First-principles data

HSE06 on r2SCAN+rVV10 geometries run on antipolar orthorhombic (Pbca) Hf0.5Zr0.5O2 with Y on 12.5% of the cation sites and compensating vacancies on 3.12% of the O sites, clamped to the polar phase's (111) plane at -2% biaxial strain, in its own lowest orientation, one quasi-random Hf14Zr14Y4O62 cell (remark: not checked against measurements) finished: calculated bandgap (counting any defect levels) = 5.47 eV
DFT-LDA run on rutile-structured TiO2 with Ti-site co-substitution of 2 Y and 1 Mo per 16-f.u. supercell, space group P1, lowest-energy configuration sampled, fully relaxed at zero pressure, a ≤ b in the parent rutile frame (remark: not checked against measurements; the rutile cell is partly reconstructed; the rutile cell can't hold a distortion that may lower it; the cell is polar, so this may be a frozen ferroelectric's response; undoped rutile TiO2 comes out much too soft; includes local shifts around the defects) finished: ionic polarisation using formal charges = 8.1 μC/cm2
r2SCAN meta-GGA run on Ga at the [1-100](11-21) STGB in hcp Ru (tilt axis [1-100], boundary plane (11-21)), Ru substitutional site, 1.9 Å off the boundary plane, 1 solute/0.84 nm² (remark: this method missed its lab check) finished: solute binding energy relative to a substitutional site in bulk Ru, negative if bound = -0.34 eV
r2SCAN meta-GGA run on an extra Ir atom in amorphous Y2O3, charge 0, mean over cells (remark: a learned potential made the glass) finished: Bader charge of iridium (Ir) at the saddle point of the diffusion hop = -0.18 e, total magnetization at the diffusion saddle point = 1 μ_B, shortest interatomic distance to Ir at the migration transition state = 1.94 Å, network deformation energy of the glass in the activated state of the diffusion hop = 2.34 eV
HSE06 ΔSCF on r2SCAN geometries run on amorphous In-Ga-Zn oxide (In:Ga:Zn = 2:3:1), O atom (of those within 4 Å) whose 1s level changes most at an O vacancy holding one H (charge -1; with two electrons trapped on metals) (remark: not checked against measurements; a learned potential made the glass; without the cell's charged background, about 0.2 eV higher per unit of positive charge; some sites may ionize in a larger cell; some sites aren't minima in HSE06; some sites include a lasting rearrangement of the glass; most sites are probably less stable than at charge +1) finished: average O 1s binding energy shift of 30 sites with respect to the O average in the defect-free film = -0.32 eV, lowest of 30 site-resolved oxygen 1s binding-energy shifts, with the oxygen mean in the defect-free film taken as zero = -1.24 eV, O 1s core-level shift (CLS) from the mean O 1s BE of the defect-free film, maximum across 30 sites = 0.87 eV, average O 1s binding energy of the 4 sites bonded to 2 In and 1 Ga minus the average for O in the defect-free film = -0.35 eV, average O 1s binding energy of the 3 sites bonded to 2 In and 2 Ga minus the average for O in the defect-free film = 0.32 eV, avg. ΔBE(O 1s) (6 sites bonded to 2 In + 1 Ga + 1 Zn, vs. mean O BE of the defect-free film) = -0.33 eV
HISS run on N vacancy with added OH near the Si3N4/Si(001) interface, 0.1 Å deep in Si, measured from interface 1 (remark: one site in one model; a metastable level in HSE06; the passivant doesn't stay bonded at the defect; the same calculation in HSE06 missed its lab check) finished: E(+2/+1) − EV, with EV of Si = 0.44 eV
HSE06 on r2SCAN geometries run on amorphous InGaZnO_x (In/Ga/Zn molar ratio 1/2/1), Ga atom (bonded to 4 O; to 5 O without the defect; 2.32 Å from the defect) at an O vacancy (charge +2; the missing O was bonded to 1 In and 3 Ga; nearest metals In at 2.0 Å, Ga at 2.3 Å, Ga at 2.3 Å, Ga at 2.6 Å and Ga at 3.4 Å) (remark: such values missed their lab check; a learned potential made the glass; includes a lasting rearrangement of the glass) finished: ⁷¹Ga NMR quadrupolar coupling parameter C_Q = -14.1 MHz
HSE06 hybrid DFT run on monoclinic ZrO2, beryllium atom occupying a zirconium lattice site (BeZr), total magnetic moment 1 μB for q = -1 and 0 μB for q = -2 (remark: it has rearranged away from the named sites; one charge is never the lowest (negative U); from an extrapolated curve; such barriers missed their lab check, and real ones can be far lower) finished: Marcus barrier for electron capture in charge state -1 = 1.66 eV